Computed values

When Ag substituting for Zn in orthorhombic ZnGeN2 (Pna21) (1 in 8) is calculated with HSE06, the calculated largest E_g near the Fermi energy is 1.823 eV, the calculated E_LUMO − E_HOMO is 0.528 eV, the total magnetization of the cell is 1 μ_B and the highest spin moment of any atom is 0.305 μ_B. As measured, undoped ZnGeN2 (Pna21) has a band gap of 3.4 eV (photoluminescence).